| Compound | Symmetry | Method | Calculated band gap [eV] |
|---|---|---|---|
| SnGeO4 | Cmmm | GW (G0W0@PBE) | 2.66 |
| Ir11Ni | P-6m2 | LDA | 0.00 |